Computed values

We ran revPBE+D3 on titanium(III) oxybromide in Pmmn and found that its spin moment at the Ti site is 0.00 μ_B.